| Compound | Space group | Case | Theory | Remark | Result |
|---|---|---|---|---|---|
| dissociative ionization of gaseous ScCl3(C2H4) to ScCl3⁺ + C2H4 + 2e⁻ by electron impact | - | - | PBE0-D3(BJ)//ωB97X-D3(BJ) | not checked against measurements | 0 K thermochemical limit for the reaction 11.56 eV |
| homoepitaxial Rh cluster of 5 atoms on Rh(111) | - | lowest form found, unreacted with the surface | r²SCAN+rVV10 | this method missed its lab check; the program warned about an electronic state; the slab's magnetism may be an artefact; its magnetic state differs between methods | energy released per atom when isolated adatoms aggregate into the cluster (positive if exothermic) 0.76 eV; energy required to detach a single atom from the cluster onto the bare surface as an isolated adatom 1.12 eV; energy per metal atom referenced to the bulk phase of the metal 0.86 eV; average binding energy per atom of the supported cluster, free-atom reference (positive = bound) 4.92 eV; energy cost of dividing into two surface-bound clusters with 3 and 2 atoms 1.40 eV |
| monolayer of MoS2 | - | one impact of a neutral 25 eV Ar atom, incident along the normal, on a line that passes 0.98 Å from S at the top and 1.12 Å from Mo 1.6 Å below the top, slab at 0 K | r²SCAN molecular dynamics | not checked against measurements; a longer run might end differently; one trajectory, not a mean | residual broken-bond count in the slab 0.00 |
| cyclo[CCHCHCH(O)CHCH]_ads → cyclo[CCCHCH(O)CHCH]_ads + H_ads at the molybdenum (110) surface | - | - | RPBE//rev-vdW-DF2 | not checked against measurements | reaction energy at infinite separation of the adsorbed species -0.58 eV |
| the reaction CCH2CH2CH(O)CHC* + O* → CCH2CHCH(O)CHC* + OH* on Ru(0001) | - | - | optB88-vdW//rev-vdW-DF2 | the same calculation in rev-vdW-DF2 missed its lab check | reaction barrier referenced to the separately adsorbed reactants 2.31 eV |
| H* + RuO3(OH)* → H2O* + RuO3* on Al-terminated RuAl(100) | - | - | harmonic transition-state theory on rev-vdW-DF2 | this method missed its lab check on barriers; a much lower path may exist; probably too high; only an estimate, as no saddle converged | log10 k_fwd (s⁻¹ per site, unit coverages) at 200 °C -8.5; log10 k_fwd (s⁻¹ per site, unit coverages) at 300 °C -4.5; log10 k_fwd (s⁻¹ per site, unit coverages) at 400 °C -1.6; log10 kb (s⁻¹ per site, unit coverages) at 300 °C 4.1 |
| the bcc Mo(110) / about 7 Å of melt-quenched MoO2 / bcc Mo(110) junction | - | mean of 3 small samples, listed from the bottom up, close-packed rows parallel | r2SCAN | this method missed its lab check; a learned potential made the glass; the film has reacted with the leads | rigid work of separation at the weakest rigid cut 2.72 J/m²; work of separation after relaxation at the weakest rigid cleavage plane 1.44 J/m² |
| rutile titania | P4_2/mnm | oxygen–titanium divacancy, charge -1, spin 1/2, about C1 symmetry, nucleus: O with 2 Ti at 1.75 to 1.86 Å, 2.77 Å from the atom with the most spin | HSE06 | this charge is never the stable one | ¹⁷O hyperfine coupling (Axx + Ayy + Azz)/3 -4.57 MHz; axial component of the ¹⁷O hyperfine tensor, (A∥ − A_iso)/2 -3.63 MHz; ¹⁷O nuclear quadrupole coupling e²Qq/h -0.87 MHz; electric field gradient asymmetry parameter 0.39; spin density integrated over the atom's Voronoi cell 0.022 electrons; spin-up minus spin-down s occupation in the atom's PAW sphere 0.001 electrons |
| monoclinic HfO2 | P21/c | interstitial Ru, charge -1, spin 1/2, about C1 symmetry, nucleus: O with 1 Ru at 2.11 Å and 4 Hf at 2.13 to 2.35 Å, 2.11 Å from the atom with the most spin | DD-PBE0 on HSE06 geometries | this charge is never the stable one | ¹⁷O hyperfine coupling (Axx + Ayy + Azz)/3 -9.26 MHz; axial component of the ¹⁷O hyperfine tensor, (A∥ − A_iso)/2 -0.85 MHz; ¹⁷O nuclear quadrupole coupling e²Qq/h -2.66 MHz; spin density integrated over the atom's Voronoi cell 0.002 electrons |
| a free-standing (112) film of 8 cation layers cut from tetragonal (P42/nmc) Hf0.5Zr0.5O2 | - | indexed on a 3.6 × 3.6 × 5.2 Å cell, Hf and Zr in alternate planes, with 1 × (3 O replaced by 2 N) on each face per 37 Å² cell | r²SCAN+rVV10 | not checked against measurements; it may have no barrier to the lower form; only metastable | mean bond length of N bound to 4 cations (inside the film) 2.13 Å; mean Bader charge of N bound to 4 cations (inside the film) -1.63 e |
| bare TiN(100) surface | - | reaction Ru(EtCp)2 → C14H17Ru* + H* (by C-H scission, on the surface's metal atoms; Ru(EtCp)2 = bis(ethylcyclopentadienyl)ruthenium) at a full inhibitor layer of butanal (bound by butanal → C4H7O* + ½ H2; 5.6 per nm²), 1.78 nm² cell | optB88-vdW//r²SCAN+rVV10 | not checked against measurements; a higher saddle may lie on the way; an unconfirmed saddle | TS energy relative to separated reactants 2.30 eV; activation barrier from the adsorbed state 3.36 eV; transition-state energy difference between the inhibited and uninhibited surfaces (inhibited − uninhibited, each at its best site) 2.09 eV |
| β-gallia | - | gallium vacancy paired with a hydrogen interstitial defect, in its lowest form at each charge | DD-r²SCAN | not checked against measurements | lowest eigenvalue of the elastic dipole tensor in charge state -2, with the Fermi level at the VBM (positive for lattice expansion) -14.5 eV; middle of the three eigenvalues of the elastic dipole P, charge state q = -2, Fermi level pinned at the VBM, P > 0 for expansion 3.9 eV; maximum eigenvalue of the elastic dipole tensor Pij for q = -2 and EF = E_VBM (positive = expansive) 7.1 eV |
| the gas-phase dissociation iBu → Me2C=CH2 + H | - | parent molecule: isobutyl radical | PBE0-D3(BJ)//ωB97X-D3(BJ) | not checked against measurements | BDE at 0 K 1.34 eV |
| two-atom system of uncharged Si and Rb in free space | - | lowest electronic state found | scalar-relativistic r²SCAN | - | ε_HOMO(R = 0.5 Å) -3.16 eV; ε_HOMO(R = 0.6 Å) -3.53 eV; ε_HOMO(R = 0.7 Å) -3.48 eV; ε_HOMO(R = 0.8 Å) -3.55 eV; ε_HOMO(R = 0.9 Å) -3.58 eV; ε_HOMO(R = 1 Å) -2.69 eV |
| an isolated pair of neutral Br and I atoms | - | lowest electronic state found, relative to the separate atoms | scalar-relativistic LDA | not checked against measurements | interatomic potential at 0.3 Å 10835.7 eV; interatomic potential at 0.35 Å 7390.6 eV; interatomic potential at 0.4 Å 5142.1 eV; interatomic potential at 0.45 Å 3631.9 eV; interatomic potential at 0.5 Å 2653.6 eV; interatomic potential at 0.6 Å 1525.1 eV |
| HfO2, polar orthorhombic Pca21 structure, O sublattice 1.56% vacant with no charge compensation | - | stress-free, Hf32O63 cell, uniform polarization reversal with oxygen crossing the cation planes, through Pbcm | PBEsol | the same calculation in r2SCAN+rVV10 missed its lab check; real films switch at far lower fields | intrinsic coercive field for forward switching, from the steepest slope of the energy path 18.5 MV/cm; theoretical intrinsic coercivity from the steepest slope of the polarization-reversal path, backward 18.6 MV/cm |
| a-Al2O3/a-InGaZnO4 stack | - | added C atom (bonded to 1 H at 1.09 Å and 3 O at 1.39 to 1.42 Å; 0.6 Å into the amorphous InGaZnO4 from the interface) at C on O's site with added H (charge +3; 0.3 Å into the amorphous InGaZnO4 from the interface) in a stack | r²SCAN ΔSCF on HSE06 geometries | atoms' shifts narrowly missed their lab check; one small model of the interface; includes a wider rearrangement of the stack; atoms move off their sites; a lower structure may be missing | energy of the C 1s core level below the valence band maximum (VBM) of amorphous InGaZnO4, calibrated to a single measured line 287.65 eV |
| non-polar orthorhombic (Pbcn) HfO2 with Al on 6.25% of the cation sites, compensating vacancies on 1.56% of the O sites and uncompensated vacancies on 1.56% of the O sites | - | stress-free, one quasi-random Hf30Al2O62 cell | r2SCAN | not checked against measurements | min(apc, bpc, cpc) 4.888 angstrom; intermediate pseudo-cubic cell parameter 5.186 angstrom; longest pseudocubic lattice parameter 5.683 angstrom |
| FeSi-type ruthenium monosilicide | P2_13 | silicon-site tellurium | HSE06 | an unsure finite-size correction; spin-orbit coupling matters here, and is left out; a less sure level; a level near a band edge may be too shallow; a charge may not be stable; this method missed its lab check | (2+/+) charge transition level above the VBM 0.36 eV; (2+/+) charge transition level below the CBM 0.39 eV; (+/0) charge transition level above the VBM 0.51 eV; (+/0) charge transition level below the CBM 0.24 eV |
| amorphous In-Ga-Zn-O (In:Ga:Zn = 10:1:1) | - | O atom (bonded to 3 In; 3.04 Å from the defect) at an O vacancy holding two H (charge +2; as one H on metal and a hydroxyl; the missing O was bonded to 3 In and 1 Zn; nearest metals In at 1.9 Å, In at 2.3 Å, Zn at 2.6 Å, In at 2.8 Å and In at 3.4 Å) | HSE06 on r²SCAN geometries | such values missed their lab check; a learned potential made the glass | ¹⁷O quadrupolar coupling constant C_Q 4.03 MHz |
| amorphous In-Ga-Zn-O (In:Ga:Zn = 4:2:3) | - | O atom (bonded to 1 In and 3 Zn; 2.94 Å from the defect) at interstitial H (charge -1; as a hydroxyl; nearest metals Zn at 2.3 Å, Zn at 2.5 Å, Zn at 2.7 Å, In at 2.7 Å and In at 2.8 Å) | r2SCAN | such values missed their lab check; a learned potential made the glass; it may ionize in a larger cell; metals trap two of the electrons, and in HSE06 such forms are almost never as stable as charge +1 | ¹⁷O quadrupolar coupling constant C_Q -3.26 MHz; quadrupolar asymmetry parameter ηQ 0.18 |
| ethylenediamine-promoted Si–O bond hydrolysis of the SiO2 cluster model Si(OH)F2-OSiH3 in water | - | 3 further explicit waters, etchant at 1 mol/L, associative path | LC-ωPBE-D3(BJ)/SMD//B3LYP-D4 | this method missed its lab check | Gibbs energy of activation at 25 °C taken as the largest increase from the reactants or any preceding minimum on or off the reaction path 46.3 kJ mol⁻¹; log10 k (Eyring, per bond, k in s⁻¹, 25 °C, 1 M etchant) 4.7 |
| Mg-substituted GaAs (F-43m, 1.56% Mg occupancy on the Ga site, 3.4×10²⁰ cm⁻³) | - | periodic array of neutral dopants, at the undoped r2SCAN lattice, no spin-orbit coupling | LAK on r²SCAN geometries | the same calculation in HSE06 missed its lab check | absorption-edge blueshift of the pristine host in the rigid-band approximation (RBA) at equivalent hole doping 0.281 eV; plasma effective mass of holes (undoped host, rigid bands, same carrier density) 0.410 mₑ; bare plasma frequency ωp of the pristine host under rigid-band p-type doping to the same carrier density 1.07 eV |
| InGaZnO4 in a low-density amorphous state at 4.75 g/cm³ | - | Zn atom (bonded to 4 O at 1.87 to 2.18 Å), defect-free, quenched sample 2 | r²SCAN with semicore states | such values missed their lab check; a learned potential made the glass | C_Q (e²qQ/h) of ⁶⁷Zn 32.6 MHz |
| transition state (Al(CH3)3 + Si(OOH)(OSiH3)3 → Al(OOSi(OSiH3)3)(CH3)2 + CH4, gas phase) | - | singlet path; second reactant: a molecular model of a hydroperoxide; surface modeled: silica | ωB97X-D3(BJ) | another of the model's groups binds in the highest saddle, which may lie too low | absolute frequency of the imaginary mode 1144 cm^-1; aluminum–oxygen interatomic distance for the additional bond joining the reactants 1.90 angstrom; Mayer bond order (MBO) of the additional Al–O bond linking the reactants 0.57; Hirshfeld group charge Q of the atoms originating from the first reactant 0.07 e |
| two-atom system of uncharged Na and Tl in free space | - | lowest electronic state found, positive if the Tl end is positive | scalar-relativistic r²SCAN | - | μ(R = 0.25 Å) -3.64 D; μ(R = 0.3 Å) -4.60 D; μ(R = 0.35 Å) -2.22 D; μ(R = 0.4 Å) 1.11 D; μ(R = 0.45 Å) -0.93 D; μ(R = 0.5 Å) 0.32 D |
| bare Mo(110) versus amorphous SiO2 with 4.1 OH per nm² | - | initial uptake of MoCl5 after the inhibitor aniline (100 Pa; a full layer wherever it stays), precursor at 10 Pa | transition-state theory on r²SCAN+rVV10 (no better than guessing on published processes) | this method missed its lab check on sticking probabilities; first steps on ideal surfaces, not a film's selectivity; one patch of a glass that a learned potential made; the limits are for a further step that takes 1 s or no time; the slab has a lower form; this approach missed its lab check on selectivity; uptake on SiO2 may be too low | lower limit of log_10[R_uptake(Mo(110))/R_uptake(SiO2)] at 400 °C 0.0; lower limit of log_10[R_uptake(Mo(110))/R_uptake(SiO2)] at 550 °C -0.1; upper limit of log10 of the uptake rate on Mo(110) over that on SiO2 at 400 °C 1.8; upper limit of log10 of the uptake rate on Mo(110) over that on SiO2 at 550 °C 2.2 |
| polar orthorhombic (Pca21) HfO2 with Ti on 25% of the cation sites | - | stress-free, one quasi-random Hf24Ti8O64 cell, uniform polarization reversal through the tetragonal structure | r²SCAN+rVV10 | this method missed its lab check; the tetragonal structure is no minimum here, so the path may pass by others; real films switch at far lower fields | intrinsic coercive field for forward switching, from the steepest slope of the energy path 20.0 MV/cm; theoretical intrinsic coercivity from the steepest slope of the polarization-reversal path, backward 15.9 MV/cm |
| AlRe2 | I4/mmm | stoichiometric crystal | PBEsol + transition-state theory with r²SCAN vibrations | the same calculation in r2SCAN missed its lab check on diffusion in compounds; a lower path may exist | activation energy for net-transport (non-tracer) diffusion of Al in the basal plane at 300 °C 5.54 eV; common logarithm of the basal-plane net-transport diffusivity (not the tracer value) of aluminum in cm²/s at 100 °C -74.2; common logarithm of the basal-plane net-transport diffusivity (not the tracer value) of aluminum in cm²/s at 300 °C -48.1; common logarithm of the basal-plane net-transport diffusivity (not the tracer value) of aluminum in cm²/s at 400 °C -40.9 |
| a-HfO2/a-SiO2 stack | - | O atom (bonded to 1 H at 0.97 Å, 1 Si at 1.71 Å and 1 Hf at 2.21 Å; bonded to the added H; 0.9 Å into the amorphous SiO2 from the interface) at interstitial H (charge +1; 1.7 Å into the amorphous SiO2 from the interface) in a stack | HSE06 ΔSCF | atoms' shifts narrowly missed their lab check; one small model of the interface; includes this model's interface dipole | O 1s chemical shift from the average binding energy in the bulk-like region of the amorphous HfO2 in the absence of the defect 3.52 eV |
| In-Ga-O in the amorphous phase (In:Ga at. ratio 3:1) | - | O atom (bonded to 4 In at 2.08 to 2.38 Å), defect-free, quenched sample 3 | HSE06 on r²SCAN geometries | such values missed their lab check; a learned potential made the glass | ¹⁷O quadrupolar coupling constant C_Q 3.52 MHz |
| amorphous In-Ga-Zn oxide (In:Ga:Zn = 3:1:1) | - | O atom (bonded to 3 In; 3.92 Å from the defect) at an O vacancy holding one H (charge +1; as H on metal; the missing O was bonded to 2 In and 1 Ga; nearest metals Ga at 1.6 Å, In at 2.2 Å, In at 2.6 Å, In at 3.2 Å and In at 3.6 Å) | r2SCAN | not checked against measurements; a learned potential made the glass; without the cell's charged background, about 0.2 eV higher per unit of positive charge; with the core hole its sign may differ | initial-state ΔBE(O 1s) vs. the O mean in the defect-free film -0.36 eV; initial-state contribution to the O 1s binding energy shift, referenced to the same atom with no defect present 0.16 eV |